{"formula": "InGaAl3P5", "sg": "Imm2, no. 44", "case": "under biaxial strain of -1% in the (001) plane", "xc": "DFT (PBEsol)", "remark": "without LO-TO splitting", "highest phonon wavenumber at q = 0 (without LO–TO splitting) [cm-1]": 468}
{"formula": "Zr3Sb", "sg": "Pmmn", "xc": "PET-MAD-S 1.6 (machine-learned potential)", "remark": "without LO-TO splitting", "highest phonon wavenumber at q = 0 (without LO–TO splitting) [cm-1]": 223}
{"formula": "ZrTiPt2Si2", "sg": "P-4m2, no. 115", "case": "under biaxial strain of -3% in the (001) plane", "xc": "DFT (PBEsol)", "remark": "without LO-TO splitting", "highest phonon wavenumber at q = 0 (without LO–TO splitting) [cm-1]": 350}
{"formula": "ZnCdSe2", "sg": "P4/mmm, no. 123", "xc": "DFT (PBEsol)", "remark": "without LO-TO splitting", "highest phonon wavenumber at q = 0 (without LO–TO splitting) [cm-1]": 182}
{"formula": "YPd2Al3", "sg": "P6/mmm, no. 191", "case": "under biaxial strain of +1.5% in the (10-10) plane", "xc": "HISS", "remark": "without LO-TO splitting", "highest phonon wavenumber at q = 0 (without LO–TO splitting) [cm-1]": 434}
{"formula": "Sn5S3Te2", "sg": "C2/m, no. 12", "xc": "SevenNet-l3i5 (machine-learned potential)", "remark": "without LO-TO splitting", "highest phonon wavenumber at q = 0 (without LO–TO splitting) [cm-1]": 171}
{"formula": "KGeH3", "sg": "R3m, no. 160", "xc": "PET-OMAD-S (machine-learned potential)", "remark": "without LO-TO splitting", "highest phonon wavenumber at q = 0 (without LO–TO splitting) [cm-1]": 1660}
{"formula": "TiSi3C4", "sg": "Amm2, no. 38", "xc": "GFN1-xTB (tight binding)", "remark": "without LO-TO splitting", "highest phonon wavenumber at q = 0 (without LO–TO splitting) [cm-1]": 734}
{"formula": "SnGe3S2Se2", "sg": "R3m, no. 160", "case": "under biaxial strain of -1.5% in the (0001) plane", "xc": "PET-OMat-S (machine-learned potential)", "remark": "without LO-TO splitting", "highest phonon wavenumber at q = 0 (without LO–TO splitting) [cm-1]": 270}
{"formula": "V5Si", "sg": "R-3m, no. 166", "xc": "DFT (PBEsol)", "remark": "doubtful: the cells may differ in a second way, such as a distortion that only some of them made, so their differences needn't come from the stated change; without LO-TO splitting", "highest phonon wavenumber at q = 0 (without LO–TO splitting) [cm-1]": 536}
{"formula": "Cd2Mg5Te7", "sg": "R3m", "xc": "DFT (PBEsol)", "remark": "without LO-TO splitting", "highest phonon wavenumber at q = 0 (without LO–TO splitting) [cm-1]": 278}
{"formula": "Y6Cu2AlIn3", "sg": "I4mm, no. 107", "xc": "DFT (r2SCAN)", "remark": "without LO-TO splitting", "highest phonon wavenumber at q = 0 (without LO–TO splitting) [cm-1]": 235}
{"formula": "ZrTiC2", "sg": "P-3m1, no. 164", "xc": "hybrid DFT (HSE06)", "remark": "without LO-TO splitting", "highest phonon wavenumber at q = 0 (without LO–TO splitting) [cm-1]": 697}
{"formula": "MoPt", "sg": "Pmma, no. 51", "case": "-2.4% biaxial strain in (010), no Poisson relaxation", "xc": "DFT (r2SCAN)", "remark": "without LO-TO splitting", "highest phonon wavenumber at q = 0 (without LO–TO splitting) [cm-1]": 251}
{"formula": "CuZnAs", "sg": "P63mc, no. 186", "xc": "PET-MAD-S 1.6 (machine-learned potential)", "remark": "without LO-TO splitting", "highest phonon wavenumber at q = 0 (without LO–TO splitting) [cm-1]": 235}
{"formula": "ZrSn2S3Se3", "sg": "P3m1, no. 156", "xc": "PET-OMat-S+D3(BJ) (machine-learned potential)", "remark": "without LO-TO splitting", "highest phonon wavenumber at q = 0 (without LO–TO splitting) [cm-1]": 323}
{"formula": "BiYF6", "sg": "Fm-3m, no. 225", "xc": "r²SCAN+D3(BJ)-ATM", "remark": "without LO-TO splitting", "highest phonon wavenumber at q = 0 (without LO–TO splitting) [cm-1]": 576}
{"formula": "WNbSiN", "sg": "Pmm2, no. 25", "xc": "PET-MAD-S 1.6 (machine-learned potential)", "remark": "without LO-TO splitting", "highest phonon wavenumber at q = 0 (without LO–TO splitting) [cm-1]": 557}
{"formula": "MgPt2Al", "sg": "P4/mmm, no. 123", "case": "lattice parameters set to MgAu2Al values", "xc": "DFT (LDA)", "remark": "without LO-TO splitting", "highest phonon wavenumber at q = 0 (without LO–TO splitting) [cm-1]": 262}
{"formula": "Sr2InO4", "sg": "I4/mmm, no. 139", "xc": "DFT (PBEsol)", "remark": "without LO-TO splitting", "highest phonon wavenumber at q = 0 (without LO–TO splitting) [cm-1]": 687}
{"formula": "monoclinic NiP2", "sg": "C2/c", "case": "+3% biaxial strain in the (010) plane", "xc": "DFT (r2SCAN)", "remark": "without LO-TO splitting", "highest phonon wavenumber at q = 0 (without LO–TO splitting) [cm-1]": 445}
{"formula": "BaNiRhP2", "sg": "I-4m2, no. 119", "xc": "MACE-MPA-0 (machine-learned potential)", "remark": "without LO-TO splitting", "highest phonon wavenumber at q = 0 (without LO–TO splitting) [cm-1]": 293}
{"formula": "Ni2GeSi", "sg": "Pmc21, no. 26", "xc": "DFT (PBEsol)", "remark": "without LO-TO splitting", "highest phonon wavenumber at q = 0 (without LO–TO splitting) [cm-1]": 382}
{"formula": "Sr2CaInO", "sg": "P4/mmm", "xc": "WC", "remark": "without LO-TO splitting", "highest phonon wavenumber at q = 0 (without LO–TO splitting) [cm-1]": 326}